r2SCAN gives Sn2Pt9V (P4/mmm, #123) a states at the Fermi level per eV per atom of its element (V 3d) of 0.68, a states at the Fermi level per eV per atom of its element (Pt 5d) of 0.46, a states at the Fermi level per eV per atom of its element (Sn 5s) of 0.006 and a states at the Fermi level per eV per atom of its element (Sn 5p) of 0.11.